Calculations on H interstitial in 3:1:2 (In:Al:Zn) amorphous In-Al-Zn oxide (site mean, EF set to the CBM, μ = ½E(H2)) with HSE06 (relaxed in HSE06) (remark: a learned potential made the glass; not checked against measurements; some of its traps are shallow in r2SCAN, and may ionise in a larger cell) yield an energy of formation for charge state -1 of 0.44 eV. With HISS, we obtain for a near-interfacial O_i defect in a heterostructure of HfO2/SiO2 on Si0.75Ge0.25(001) epitaxially strained to Si (0.0 Å into the Si0.75Ge0.25 from interface 1, the upper (001) face of Si0.75Ge0.25 against SiO2, bonded to 2 Si at charge 0, bonded to 2 Si at charge -2, Fermi level at the VBM of Si0.75Ge0.25, against O2 molecules) (remark: one site in one model; its rebonding leaves an atom further out short of a bond; not converged with the cell's size; not checked against measurements) a formation energy for a defect charge of -1 of -0.74 eV. Calculations on fluorine incorporated in place of oxygen in the amorphous InGaZnO4 network (O site, pre-defect bonds 1.89/1.89 Å to Ga and 2.20 Å to In, EF = EC, vs. ½F2 and ½O2) with HSE06 hybrid DFT (remark: a learned potential made the glass; not checked against measurements; one site in one model; includes a lasting rearrangement of the glass) yield an energy of formation for charge state +1 of -1.02 eV. With r2SCAN+rVV10//rev-vdW-DF2, we obtain for CHCHCCHO* on Ir(100) (remark: the same calculation in rev-vdW-DF2 missed its lab check) a formation energy E_f with respect to gaseous CH4, H2O and H2 of 3.20 eV. Calculations on an As vacancy in the interfacial region between Al2O3 and the Ga-terminated GaAs(001) substrate (7.6 Å into the GaAs from interface 1, the upper cation-terminated (001) face of GaAs against Al2O3, at a site bonded to 4 Ga, Fermi level at the VBM of GaAs, against grey As) with HSE06 hybrid DFT (remark: one site in one model; the defect moves or rebonds away from this site; not converged with the cell's size; not checked against measurements) yield a formation energy for a defect charge of -2 of 5.55 eV and a formation energy for a defect charge of -3 of 6.24 eV. With optB88-vdW//rev-vdW-DF2, we obtain for atomic Ni adsorbed on Ni-terminated δ-Ni2Si(100) (axes b < a < c) precovered with 5.7 CO per nm² (surface cell area 1.05 nm²) (remark: the same calculation in rev-vdW-DF2 missed its lab check on clean surfaces) a formation energy relative to Ni(s) of 0.04 eV and a weakening of adsorption relative to the clean surface (positive if weaker) of 0.02 eV. Calculations on missing O atom near the interface of a SiO2 film on Ge(001) (2.8 Å into the amorphous SiO2 from interface 2, at a site bonded to 2 Si, Fermi level at the VBM of Ge, against O2 molecules) with HSE06 hybrid DFT (remark: one site in one model; not checked against measurements) yield a formation energy for a defect charge of +1 of 7.21 eV and a formation energy for a defect charge of 0 of 5.40 eV. With optB88-vdW//rev-vdW-DF2, we obtain for NH2NH* on Ru(10-15) at an acac precoverage of 1.8 nm⁻² (1.69 nm² cell, acac: acetylacetonate) (remark: the same calculation in rev-vdW-DF2 missed its lab check on clean surfaces) a formation energy ΔEf with respect to gaseous NH3 and H2 of -0.07 eV. Calculations on a Si vacancy near the SiO2/4H-SiC(11-20) interface (6.8 Å into the 4H-SiC from interface 1, at a site bonded to 4 C, Fermi level at the VBM of 4H-SiC, against Si) with HSE06 hybrid DFT (remark: one site in one model; the defect moves or rebonds away from this site; not checked against measurements) yield a formation energy for a defect charge of +2 of 3.99 eV, a formation energy for a defect charge of +1 of 5.20 eV and a formation energy for a defect charge of 0 of 7.32 eV. Calculations on interstitial H near the interface of amorphous La2O3 on amorphous SiO2 (4.0 Å into the amorphous La2O3 from interface 1, bonded to 1 La + 1 O at charge +1, bonded to 3 La at charge -1, Fermi level at the VBM of amorphous La2O3, against H2 molecules) with r2SCAN meta-GGA (remark: one site in one model; the H stays a proton, with its electrons on the stack's own atoms; a charge may be bound only by the small cell; not checked against measurements) yield a formation energy for a defect charge of 0 of 0.76 eV. With r2SCAN+rVV10//rev-vdW-DF2, we obtain for Al(acac) adsorbed on Al/Cu-terminated η2-CuAl(001) (axes b < c < a) (acac: acetylacetonate) (remark: the same calculation in rev-vdW-DF2 missed its lab check) an E_form using solid Al and CH4, H2O and H2 gases as references of 3.29 eV. Calculations on O interstitial defect in the vicinity of the monoclinic HfO2(001)/a-SiO2 interface (a-SiO2 at 5.5 Å from interface 1, q = +2 with 1 bonded O, q = -2 with 2 bonded Si, Fermi level at EV of monoclinic HfO2, against gas-phase O2 molecules) with HISS (remark: one site in one model; includes a wider rearrangement of the stack; the defect moves or rebonds away from this site; its depth differs with its charge; not checked against measurements) yield a formation energy for a defect charge of +2 of -3.99 eV. With r2SCAN meta-GGA, we obtain for near-interface V_Ge in a SiO2/Si0.75Ge0.25(110) stack (Si0.75Ge0.25 strained to the Si lattice) (4.8 Å within the Si0.75Ge0.25 at interface 1, 1×Ge + 3×Si bonds at the site, EF = VBM(Si0.75Ge0.25), referenced to Ge) (remark: one site in one model; not checked against measurements) a formation energy for a defect charge of +1 of 3.74 eV and a formation energy for a defect charge of -2 of 4.01 eV. Calculations on Si on Ga's site near the interface of amorphous HfO2 on amorphous InGa3Zn2O8 (0.6 Å into the amorphous InGa3Zn2O8 from interface 2, at a site bonded to 4 O, Fermi level at the VBM of amorphous InGa3Zn2O8, against Si and α-Ga) with r2SCAN meta-GGA (remark: one site in one model; not checked against measurements) yield a formation energy for a defect charge of +1 of -4.00 eV. Calculations on cyclo-[CCHCHCHCHCH] on Si-terminated Mo5Si3(110) with r2SCAN+rVV10//rev-vdW-DF2 (remark: the same calculation in rev-vdW-DF2 missed its lab check) yield a formation energy ΔEf with respect to gaseous CH4 and H2 of 6.98 eV. Calculations on CHCHCHCHCCH* on Cu(111) with RPBE//rev-vdW-DF2 (remark: the same calculation in rev-vdW-DF2 missed its lab check) yield a formation energy ΔEf with respect to gaseous CH4 and H2 of 10.76 eV.